DFT results

Li4AlCr3O8 (P2/m, No. 10) by r2SCAN with spin–orbit coupling -> magnetic anisotropy constant 0.21 MJ/m³, magnetic anisotropy energy 0.060 meV per magnetic atom